* the reaction CH3CH2I* → C2H5* + I* on Rh(111) precovered with 5.0 I per nm², 1.01 nm² cell: harmonic transition-state theory on r²SCAN+rVV10//rev-vdW-DF2 (remark: the same calculation in rev-vdW-DF2 missed its lab check on clean surfaces' barriers; the slab's lower magnetic state isn't used) log10 of the rate constant of the forward reaction in s⁻¹ at 200 °C 5.6, log10 of the rate constant of the forward reaction in s⁻¹ at 300 °C 7.0, log10 of the rate constant of the forward reaction in s⁻¹ at 400 °C 7.9, log10 kb (s⁻¹ per site, unit coverages) at 300 °C 4.0
* scission of Al(C2H5)2(CH3O)* into Al(C2H5)2* and CH3O* on Al-terminated ZrAl3 (110) in the D0₂₃ (ZrAl3-type) structure: harmonic transition-state theory on RPBE//rev-vdW-DF2 (remark: a reactant or product has no intact minimum) log10 of the rate constant of the forward reaction in s⁻¹ at 200 °C 7.0, log10 of the rate constant of the forward reaction in s⁻¹ at 300 °C 8.0, log10 of the rate constant of the forward reaction in s⁻¹ at 400 °C 8.7, log10 γ at 300 °C, γ = reaction probability per gas-surface collision -3.9
* the reaction MoF6* + Zn* → MoF5* + ZnF* on Mo(110) precovered with 14.3 Zn per nm², 1.12 nm² cell: harmonic transition-state theory on optB88-vdW//rev-vdW-DF2 (remark: the same calculation in rev-vdW-DF2 missed its lab check on clean surfaces' barriers; the barrier may be too low, as DFT didn't follow the whole path; DFT didn't follow the whole path; may be too fast, as any rise to the separated fragments isn't counted) log10 of the forward rate constant in site⁻¹ s⁻¹ at 200 °C and unit coverages 7.9, log10 of the forward rate constant in site⁻¹ s⁻¹ at 300 °C and unit coverages 8.5, log10 of the forward rate constant in site⁻¹ s⁻¹ at 400 °C and unit coverages 9.0
* reaction NH* → H* + N* on Al/Ni-terminated NiAl(110) precovered with 7.5 Al(CH3) per nm², 0.94 nm² cell: harmonic transition-state theory on rev-vdW-DF2 (remark: this method missed its lab check on clean surfaces' barriers; an adsorbed state may be short-lived; the barrier may be too high, as the path starts above the reactants' lowest state; the surface itself rearranges; the layer rearranges into a higher form than its reference, and a lower one may exist) log10 of the rate constant of the forward reaction in s⁻¹ at 200 °C -14.6, log10 of the rate constant of the forward reaction in s⁻¹ at 300 °C -9.7, log10 of the rate constant of the forward reaction in s⁻¹ at 400 °C -6.2
* reaction Ru(C2H5)Cp(CO)2* + O* → Ru(CH3CH)Cp(CO)2* + OH* on Ru(10-15) precovered with 5.9 O per nm², 1.69 nm² cell: harmonic transition-state theory on rev-vdW-DF2 (remark: this method missed its lab check on clean surfaces' barriers; the layer rearranges into a higher form than its reference, and a lower one may exist; the search may have missed a lower arrangement of the layer; may be too fast, as any rise to the separated fragments isn't counted) log10 of the forward rate constant in site⁻¹ s⁻¹ at 200 °C and unit coverages 1.2, log10 of the forward rate constant in site⁻¹ s⁻¹ at 300 °C and unit coverages 3.2, log10 of the forward rate constant in site⁻¹ s⁻¹ at 400 °C and unit coverages 4.7
* the reaction Al(C2H5)2F* → Al(C2H5)F* + C2H5* on Al-terminated Ni2Al3(10-11): harmonic transition-state theory on RPBE//rev-vdW-DF2 log10 of the rate constant of the forward reaction in s⁻¹ at 200 °C 7.6, log10 of the rate constant of the forward reaction in s⁻¹ at 300 °C 8.4, log10 of the rate constant of the forward reaction in s⁻¹ at 400 °C 8.9, log10 kb (s⁻¹ per site, unit coverages) at 300 °C 5.5, log10 γ at 300 °C, γ = reaction probability per gas-surface collision -0.8
* reaction MoH2Cp2* → MoH2(cyclo[CCHCHCHCH])(Cp)* + H* on Si-terminated tetragonal MoSi2(112) precovered with 6.1 Cl per nm², 1.65 nm² cell: harmonic transition-state theory on RPBE//rev-vdW-DF2 (remark: the surface itself rearranges; includes a transfer of charge that depends on the cell, and is probably overstated; the layer rearranges into a higher form than its reference, and a lower one may exist; the search may have missed a lower arrangement of the layer; may include a further rebuilding of the surface; may be too fast, as any rise to the separated fragments isn't counted) log10 of the rate constant of the forward reaction in s⁻¹ at 200 °C -29.0, log10 of the rate constant of the forward reaction in s⁻¹ at 300 °C -21.8, log10 of the rate constant of the forward reaction in s⁻¹ at 400 °C -16.8
* the reaction Ir(EtCp)(chd)* → Ir(cyclo[CH2CHCHCHCHCH])(EtCp)* + H* on Ir(111) precovered with 5.0 O per nm², 1.61 nm² cell, chd: 1,3-cyclohexadiene: harmonic transition-state theory on r²SCAN+rVV10//rev-vdW-DF2 (remark: the same calculation in rev-vdW-DF2 missed its lab check on clean surfaces' barriers; an adsorbed state may be short-lived; may be too fast, as any rise to the separated fragments isn't counted) log10 of the rate constant of the forward reaction in s⁻¹ at 200 °C 9.0, log10 of the rate constant of the forward reaction in s⁻¹ at 300 °C 9.7, log10 of the rate constant of the forward reaction in s⁻¹ at 400 °C 10.1